Simulation summary

rutile tin(IV) oxide (space group P4_2/mnm, No. 136), (Al_{Sn} + Ta_{Sn}) complex, charge 0, atom: O with 1 Ta at 1.95 Å, 1 Al at 2.08 Å and 1 Sn at 2.10 Å, 1.9 Å from the defect | r2SCAN ΔSCF (remark: such values missed their lab check) | O 1s core-electron binding energy shift (ΔCEBE) relative to the pristine lattice: 0.05 eV | initial-state O 1s binding-energy shift with respect to the pristine crystal: 0.13 eV | final-state contribution to the O 1s core-level shift relative to the perfect crystal: -0.08 eV
a-InGaZnO (In:Ga:Zn = 1:2:1), random atom, pristine | HSE06 ΔSCF on r2SCAN geometries (remark: not checked against measurements; a learned potential made the glass) | O 1s core-level shift (CLS) averaged over the 3 sites with 1 In, 2 Ga and 1 Zn as bonded neighbours, referenced to the mean O binding energy in the defect-free film: 0.57 eV | O 1s core-level shift (CLS) averaged over the 3 sites with 1 In, 1 Ga and 1 Zn as bonded neighbours, referenced to the mean O binding energy in the defect-free film: -0.20 eV | mean Zn 2p core-level binding-energy shift over 8 sites (relative to the Zn mean in the defect-free film): -0.06 eV | lowest Zn 2p core-level shift among 8 sites, relative to the mean Zn 2p binding energy of the defect-free film: -0.43 eV | ΔBE(Zn 2p) relative to the Zn mean in the defect-free film (max of 8 sites): 0.21 eV | Zn 2p ΔBE spread (1σ over 8 sites): 0.22 eV
alpha-quartz silicon(IV) oxide, (B_{Si} + Zr_{Si}) complex, charge -1, atom: O with 1 B at 1.46 Å and 1 Zr at 1.89 Å, 1.5 Å from the defect | r2SCAN ΔSCF (remark: such values missed their lab check) | O 1s core-electron binding energy shift (ΔCEBE) relative to the pristine lattice: -3.02 eV | initial-state O 1s binding-energy shift with respect to the pristine crystal: -2.15 eV | final-state contribution to the O 1s core-level shift relative to the perfect crystal: -0.87 eV
OH/H-terminated Ge(100)-(2×1) (one of each per dimer, all OH on the same side of the dimer row), O atom (in ClMoO2; bonded to Mo; one of 2 alike) of the adsorbed product of the step O-H* + MoO2Cl2 → O-MoO2Cl* + HCl, at a coverage of 0.78/nm² | PBEsol ΔSCF on r2SCAN+rVV10 geometries (remark: not checked against measurements; the product may have lower forms; less sure, as electrons probably drifted into a level that the hole pulls down) | O 1s binding energy minus that of O bonded to Mo in gaseous MoO2Cl2: -3.18 eV
amorphous InGaZnO4 of low density (5.53 g/cm³), O atom (of a hydroxyl; neighbours Zn at 2.12 Å (which has 4 O), In at 2.17 Å (5 O), In at 2.21 Å (6 O); H at 0.986 Å; 0.99 Å from the defect) at interstitial H (charge +1; as a hydroxyl; nearest metals In at 2.5 Å, Zn at 2.6 Å, In at 2.6 Å, Zn at 2.7 Å and Ga at 2.9 Å) | HSE06 ΔSCF on r2SCAN geometries (remark: a learned potential made the glass; includes a lasting rearrangement of the glass; without the cell's charged background, about 0.2 eV higher per unit of positive charge) | O 1s binding energy relative to the average for oxygen in the defect-free film: 1.46 eV
rutile titanium(IV) oxide (space group P4_2/mnm, No. 136), Zr_{Ti}, charge 0, atom: O with 2 Ti at 1.93 to 1.95 Å and 1 Zr at 2.07 Å, 2.1 Å from the defect | PBEsol ΔSCF on r2SCAN geometries (remark: such values missed their lab check) | O 1s core-electron binding energy shift (ΔCEBE) relative to the pristine lattice: 0.02 eV
monoclinic HfO2 (space group P21/c), Mg on Hf's site, charge -2, atom: O with 2 Hf at 1.99 to 2.07 Å and 1 Mg at 2.07 Å, 2.1 Å from the defect | HSE06 ΔSCF on r2SCAN geometries (remark: such values missed their lab check) | O 1s binding energy shift with respect to the corresponding site in the pristine bulk: -1.01 eV | ΔEB(O 1s) relative to the perfect-crystal O site average: -1.27 eV
amorphous Al2O3 on amorphous In3GaZn2O8, O atom (bonded to 2 Al at 1.75 to 1.91 Å and 1 In at 2.21 Å; 2.5 Å from the defect's centre; 0.9 Å into the amorphous Al2O3 from the interface) at an O vacancy (charge 0; 0.1 Å into the amorphous In3GaZn2O8 from the interface) in a stack | HSE06 ΔSCF (remark: atoms' shifts narrowly missed their lab check; one small model of the interface; not converged with the cell's size) | O 1s CLS vs. the same atom with the defect absent: 0.42 eV
rutile germanium oxide (space group P4_2/mnm, No. 136), (Ga_{Ge} + Va_{O}) complex, charge +1, atom: O with 2 Ge at 1.79 to 1.99 Å and 1 Ga at 1.88 Å, 1.9 Å from the defect | r2SCAN ΔSCF (remark: such values missed their lab check) | O 1s core-electron binding energy shift (ΔCEBE) relative to the pristine lattice: 0.53 eV | initial-state O 1s binding-energy shift with respect to the pristine crystal: 0.58 eV | final-state contribution to the O 1s core-level shift relative to the perfect crystal: -0.05 eV
a-Ga2O3, O atom (neighbours Ga at 1.84 Å (which has 4 O), Ga at 1.95 Å (5 O), Ga at 1.99 Å (6 O)), defect-free, melt-quenched sample 1 | LAK ΔSCF on r2SCAN geometries (remark: not checked against measurements; a learned potential made the glass) | O 1s binding energy relative to the average for oxygen in the defect-free film: -0.37 eV
GaAs (gallium monoarsenide), (O_{As} + Si_{As}) complex, charge 0, atom: O with 3 Ga at 2.02 Å, part of the defect | HSE06 ΔSCF on r2SCAN geometries (remark: such values missed their lab check; one k-point can split like atoms by about 0.3 eV) | O 1s BE shift referenced to the oxygen-on-arsenic defect with charge +1: -0.20 eV
SiO2 on (110)-oriented Si0.75Ge0.25 strained to match the silicon lattice, O atom (bonded to 2 Si at 1.61 to 1.64 Å with an angle of 137°; 2.6 Å from the defect's centre; 5.4 Å into the amorphous SiO2 from the interface) at an O vacancy (charge 0; 4.7 Å into the amorphous SiO2 from the interface) in a stack | r2SCAN ΔSCF on HSE06 geometries (remark: atoms' shifts narrowly missed their lab check; one small model of the interface) | O 1s CLS vs. the same atom with the defect absent: -0.30 eV
OH/H-terminated Si(100)-(2×1) (one of each per dimer, all OH on the same side of the dimer row), O atom (in Cl2MoO2; bonded to Mo) of reacted MoO2Cl2 (inserted into a surface Si-Si bond), at a coverage of 0.85/nm² | HSE06 ΔSCF on r2SCAN+rVV10 geometries (remark: not checked against measurements; other products may be lower; less sure, as electrons probably drifted into a level that the hole pulls down) | O 1s binding energy minus that of O bonded to Mo in gaseous MoO2Cl2: -2.84 eV
SiO2 on 4H-SiC(1-100), O atom (bonded to 1 H at 0.98 Å and 1 Si at 1.61 Å with an angle of 109°; bonded to the added H; 1.3 Å into the amorphous SiO2 from the interface) at interstitial H (charge -1; 0.6 Å into the amorphous SiO2 from the interface) in a stack | PBEsol ΔSCF on HSE06 geometries (remark: atoms' shifts narrowly missed their lab check; one small model of the interface; the H stays a proton, with its electrons on the stack's own atoms) | O 1s CLS vs. the same atom with the defect absent: -1.17 eV | contribution of initial-state effects to the oxygen 1s XPS shift compared with the same atom without the defect: -1.76 eV | core-hole screening contribution to the O 1s shift with respect to the same atom in the absence of the defect: 0.59 eV
amorphous Al2O3 film on amorphous InGaZnO4, O atom (bonded to 1 Zn at 1.93 Å and 3 In at 2.15 to 2.21 Å; 2.5 Å from the defect's centre; 3.1 Å into the amorphous InGaZnO4 from the interface) at an O vacancy with added NH (charge 0; 1.2 Å into the amorphous InGaZnO4 from the interface) in a stack | PBEsol ΔSCF on HSE06 geometries (remark: atoms' shifts narrowly missed their lab check; one small model of the interface) | O 1s CLS vs. the same atom with the defect absent: -0.11 eV | contribution of initial-state effects to the oxygen 1s XPS shift compared with the same atom without the defect: -0.08 eV | core-hole screening contribution to the O 1s shift with respect to the same atom in the absence of the defect: -0.03 eV
MgO (space group Fm-3m), Ga on Mg's site, charge +1, atom: O with 1 Ga at 2.03 Å and 5 Mg at 2.12 to 2.20 Å, 2.0 Å from the defect | r2SCAN ΔSCF (remark: such values missed their lab check) | O 1s core-electron binding energy shift (ΔCEBE) relative to the pristine lattice: 0.75 eV | initial-state O 1s binding-energy shift with respect to the pristine crystal: 0.98 eV | final-state contribution to the O 1s core-level shift relative to the perfect crystal: -0.23 eV
a-InGaZnO (In:Ga:Zn = 10:1:1), O atom (neighbours In at 2.11 Å (which has 6 O), In at 2.12 Å (6 O), In at 2.14 Å (5 O), In at 2.32 Å (6 O); 3.54 Å from the defect) at an O vacancy (charge +2; the missing O was bonded to 3 In; nearest metals In at 1.9 Å, In at 2.2 Å, In at 2.6 Å, In at 3.5 Å and In at 3.7 Å) | HSE06 ΔSCF on r2SCAN geometries (remark: not checked against measurements; a learned potential made the glass; the structure isn't a minimum in HSE06; includes a lasting rearrangement of the glass; without the cell's charged background, about 0.2 eV higher per unit of positive charge) | O 1s binding energy relative to the average for oxygen in the defect-free film: 0.43 eV
ZnO (zinc monoxide), Va_{Zn}, charge -2, atom: O with 3 Zn at 1.88 to 1.89 Å, 2.2 Å from the defect | PBEsol ΔSCF on r2SCAN geometries (remark: such values missed their lab check) | O 1s core-electron binding energy shift (ΔCEBE) relative to the pristine lattice: -1.77 eV
HfSiO4 (space group I41/amd), vacancy of Hf next to interstitial H, charge -3, atom: O with 1 Si at 1.59 Å and 1 Hf at 2.06 Å, 2.2 Å from the defect | PBEsol ΔSCF on r2SCAN geometries (remark: such values missed their lab check) | O 1s core-electron binding energy shift (ΔCEBE) relative to the pristine lattice: -2.09 eV
Al2O3 film on the Al0.25Ga0.75N(0001) substrate, O atom (bonded to 2 Al at 1.70 to 1.73 Å with an angle of 133°; 1.5 Å from the defect's centre; 4.9 Å into the amorphous Al2O3 from the interface at the Ga face (0001) of Al0.25Ga0.75N) at an O vacancy (charge +1; spin moment 1 μB; 4.8 Å into the amorphous Al2O3 from the interface at the Ga face (0001) of Al0.25Ga0.75N) in a stack | HSE06 ΔSCF (remark: atoms' shifts narrowly missed their lab check; one small model of the interface; the glass has partly ordered; the mean of any spin-split line; atoms move off their sites) | O 1s BE shift (reference: mean peak position inside the amorphous Al2O3, defect absent): -0.64 eV
amorphous In-Ga-Zn oxide (In:Ga:Zn = 1:1:2), O atom (of a hydroxyl; neighbours In at 2.08 Å (which has 5 O), In at 2.28 Å (4 O), Zn at 2.29 Å (5 O); H at 0.986 Å; 0.99 Å from the defect) at interstitial H (charge -1; as a hydroxyl; nearest metals Zn at 2.3 Å, In at 2.5 Å, In at 2.8 Å, Zn at 2.8 Å and Ga at 3.1 Å) | LAK ΔSCF on r2SCAN geometries (remark: a learned potential made the glass; it may ionize in a larger cell; metals trap two of the electrons, and in HSE06 such forms are almost never as stable as charge +1; includes a lasting rearrangement of the glass; without the cell's charged background, about 0.2 eV higher per unit of positive charge) | O 1s binding energy relative to the average for oxygen in the defect-free film: 1.20 eV
HfO2 on Si(110) with an interfacial SiO2 layer, O atom (bonded to 2 Si at 1.62 to 1.65 Å with an angle of 139°; 3.3 Å from the defect's centre; 0.6 Å into the amorphous SiO2 from the Si/SiO2 interface at the channel's lower face) at a Si dangling bond (backed by three Si, a centre of the Pb family) (charge 0; spin moment 1 μB; 0.9 Å into the Si from the Si/SiO2 interface at the channel's lower face) in a stack | r2SCAN ΔSCF on HSE06 geometries (remark: atoms' shifts narrowly missed their lab check; one small model of the interface; the mean of any spin-split line) | O 1s XPS peak shift on the binding-energy scale, measured from the mean position inside the defect-free amorphous SiO2 covering the top of the channel: -0.79 eV
SiO2/Si3N4 (model 2), O atom (bonded to 2 Si at 1.64 to 1.66 Å with an angle of 138°; 2.1 Å into the amorphous SiO2 from the interface) in a stack | PBEsol ΔSCF on HSE06 geometries (remark: atoms' shifts narrowly missed their lab check; one small model of the interface) | oxygen 1s binding energy minus its average over the interior of the amorphous SiO2 layer: -0.24 eV | initial-state O 1s core-level shift with respect to the average line position inside the a-SiO2: 0.05 eV | final-state term of ΔEB(O 1s) relative to the mean line inside the a-SiO2: -0.29 eV
a-InGaZnO (In:Ga:Zn = 2:1:1), O atom (neighbours In at 2.09 Å (which has 5 O), In at 2.11 Å (5 O), In at 2.19 Å (6 O); H at 2.28 Å; 2.28 Å from the defect) at an O vacancy holding two H (charge 0; as two H on metals; the missing O was bonded to 1 In, 1 Ga and 1 Zn; nearest metals Zn at 1.5 Å, Ga at 2.0 Å, In at 2.2 Å, Ga at 2.8 Å and Zn at 3.7 Å) | LAK ΔSCF on r2SCAN geometries (remark: not checked against measurements; a learned potential made the glass) | O 1s binding energy relative to the average for oxygen in the defect-free film: -0.54 eV
amorphous Al2O3 on amorphous SiO2, O atom (bonded to 2 Al at 1.69 to 1.70 Å with an angle of 129°; 1.2 Å into the amorphous Al2O3 from the interface) in a stack | HSE06 ΔSCF (remark: atoms' shifts narrowly missed their lab check; one small model of the interface) | oxygen 1s binding energy minus its average over the interior of the amorphous Al2O3 layer: -1.12 eV
amorphous In-Zn oxide (In:Zn = 2:1), O atom (neighbours Zn at 2.00 Å (which has 4 O), Zn at 2.01 Å (4 O), In at 2.15 Å (6 O), Zn at 2.20 Å (5 O)), defect-free, quenched sample 2 | r2SCAN ΔSCF (remark: not checked against measurements; a learned potential made the glass) | O 1s binding energy relative to the average for oxygen in the defect-free film: -0.05 eV
wurtzite beryllium monoxide (space group P6_3mc, No. 186), B_{Be}, charge +1, atom: O with 1 B at 1.51 Å and 3 Be at 1.73 Å, 1.5 Å from the defect | HSE06 ΔSCF on r2SCAN geometries (remark: such values missed their lab check) | O 1s core-electron binding energy shift (ΔCEBE) relative to the pristine lattice: 1.55 eV
bare NiAl(110), O atom (in OS; bonded to S, and to Al of the surface) of reacted SOCl2 (split into OS (on Al and Ni) and 2 × Cl (on Al and Ni)), coverage 1.08 per nm² | RPBE ΔSCF on r2SCAN+rVV10 geometries (remark: not checked against measurements; other products may be lower) | chemical shift of the oxygen 1s binding energy relative to oxygen bonded to sulfur in SOCl2 vapour, corrected by adding the work function of the adsorbate-free surface: -4.43 eV
amorphous In-Ga oxide (In:Ga = 2:1), O atom (neighbours Ga at 1.98 Å (which has 6 O), In at 2.10 Å (6 O), In at 2.14 Å (6 O)), defect-free, quenched sample 2 | LAK ΔSCF on r2SCAN geometries (remark: not checked against measurements; a learned potential made the glass) | O 1s binding energy relative to the average for oxygen in the defect-free film: -0.60 eV
a-HfO2 between two Ti3AlC(001) contacts, O atom (bonded to 2 Hf at 2.00 to 2.05 Å and 1 Ti at 2.02 Å; 2.0 Å into the amorphous HfO2 from the electrode's outer plane) in a stack | PBEsol ΔSCF on r2SCAN geometries (remark: atoms' shifts narrowly missed their lab check; one small model of the interface; the stack's own moments are left out; the shift's zero is unsure by a few tenths of an eV) | O 1s XPS chemical shift referenced to the average binding energy of amorphous HfO2 sites 3 to 5.5 Å from the metal: -0.51 eV | initial-state O 1s binding-energy shift, referenced to the average in the a-HfO2 at 3–5.5 Å from the metal: -0.19 eV | final-state part of the O 1s CLS (vs. a-HfO2 mean, 3–5.5 Å from the metal): -0.32 eV
AlN(0001) with NH3 adsorbed on a quarter of the first-layer Al atoms and NH2 on all the others, O atom (bonded to C and Al; accepting 2 H bonds from N) of intact adsorbed AlMe2(OiPr), at a coverage of 1.00/nm² | PBEsol ΔSCF on r2SCAN+rVV10 geometries (remark: not checked against measurements; the slab has an unscreened polarization field) | O 1s CLS vs. the central O of C–O–Al in gaseous Me2AlOiPr: -1.92 eV
amorphous In-Ga-Zn oxide (In:Ga:Zn = 2:1:2), O atom (neighbours Ga at 1.83 Å (which has 4 O), Ga at 1.95 Å (5 O), In at 2.21 Å (6 O); 3.92 Å from the defect) at an O vacancy (charge 0; the missing O was bonded to 2 In, 1 Ga and 1 Zn; nearest metals Zn at 1.5 Å, In at 1.9 Å, Ga at 2.5 Å, In at 2.6 Å and Zn at 3.1 Å) | LAK ΔSCF on r2SCAN geometries (remark: not checked against measurements; a learned potential made the glass) | O 1s binding energy relative to the average for oxygen in the defect-free film: -0.11 eV